Simulation summary

- F₆NaW (Fm3̄m): r2SCAN meta-GGA (remark: doubtful: the average over energy may be far from the value at the Fermi level itself, and can even change the other way) DOS within ~0.2 eV of E_F 1.852 states/eV per atom
- In₄Ni₂Pd (R3̄m): DFT (PBEsol) lowest zone-centre optic mode frequency (negative when imaginary) 85.44 1/cm
- ordered Sc₄As₀.₅P₀.₅Bi₃ (Immm), ε_biax = +1% in the (100) plane, all other strains zero: r2SCAN meta-GGA mean nearest-neighbour (NN) spacing 2.876 Å, shortest Bi–neighbor distance in the first coordination shell 2.949 Å, maximum first-shell bond length around bismuth 3.137 Å
- Al₄Cu₂NbW (C2): HSE06 hybrid DFT formation energy -0.11 eV atom⁻¹
- Cu₅W (Amm2), ε_biax = -4.5% in the (100) plane: AM05 DOS within ~0.2 eV of E_F 0.506 states/eV per atom
- C₇H₈N₄S (P2₁): r2SCAN+rVV10 orientationally averaged effective hole mass (harmonic average) 3.573 m0
- Fe₃GaGe₂ (P6/mmm): DFT-LDA magnetization M 0.70 μ_B/atom
- C₆H₁₁F₆N₂P (P2₁/c), under 2 GPa: TASK effective mass of electrons 4.24 m0